Crystal; Space group; Case; experiment; Method; Remark; Calculated bandgap [eV]
Ir₄Rh₅; I4/mmm, No. 139; (1 1 0)-oriented surface, thickness t = 11.4 Å; -; HSE06; -; 0.00
YRh₂PdGa₄; R-3m, No. 166; (11-20)-oriented surface, thickness t = 8.4 Å; -; r²SCAN; -; 0.00
CaInAs; P4/nmm; (110) surface, 11.7 Å film; -; HSE06; -; 0.00
SnPb5S3Te3; Cm; -; -; WC; -; 0.45
MgScGa; P-62m, No. 189; (10-10)-oriented surface, thickness t = 12.0 Å; -; LDA; -; 0.00
Au₃Al₂; Pnma, No. 62; -; -; HSE06; -; 0.00
Cs₅AuO₂Te; P4/mmm, No. 123; -; -; rMS-RPBEl; -; 1.66
Rb₂CdNiF₆; Fm-3m, No. 225; -; -; B1WC; not the ground state; 4.53
Ba₂SrMg₂As₄; C2/m, No. 12; -; -; HSE06; -; 0.50
LiSr₂RuO₆; I4/m, No. 87; -; -; HSE06; -; 0.00
B20 MnSi; -; (0 0 1)-oriented surface, thickness t = 6.7 Å; bulk MnSi (P213): band gap 0 eV (a metal, no gap); PBEsol; -; 0.00
Ca₂Pd₂Cu; Fdd2, No. 43; -; -; vdW-DF-cx; -; 0.00
Zr₂W₂C₃; R-3m, No. 166; (11-20)-oriented surface, thickness t = 6.3 Å; -; HSE12s; -; 0.00
ZrTa2NbN4; P-6m2; (11-20) surface, 4.5 Å film; -; PBEsol; -; 0.00
Mg₂CdHgTe₄; P3m1, No. 156; (11-20)-oriented surface, thickness t = 9.2 Å; -; vdW-DF2; -; 1.77
Au₈Ga₂Sb; C2/m, No. 12; (1 1 0)-oriented surface, thickness t = 11.2 Å; -; HISS; -; 0.00